Simulation summary

crystal	system	functional	remark	result
a-SiO2 (4.1 OH/nm²)	C atom (bonded to H and 2 C; one of 4 alike) of intact adsorbed MgCp2, surface concentration Γ = 0.69 nm⁻²	r²SCAN on r²SCAN+rVV10 geometries	one small patch, and a learned potential made the glass; the surface is metastable, as it has a lower form; partly dissociated, with a bond stretched by over 18%	Bader charge of C (ground state) -0.13 e; Bader charge of C (with the core hole, counting its charge) -1.24 e; adsorbate's gain of Bader electrons with the core hole (which overstates the charge transfer) 0.10; range of the initial-state C 1s shifts over the like atoms (highest less lowest) 0.22 eV
a-HfO2 (6.7 OH/nm²)	C atom (bonded to O and 2 C; one of 2 alike) of intact adsorbed acetylacetone (enol), surface concentration Γ = 0.84 nm⁻²	r²SCAN on r²SCAN+rVV10 geometries	one small patch, and a learned potential made the glass	Bader charge of C (ground state) 0.80 e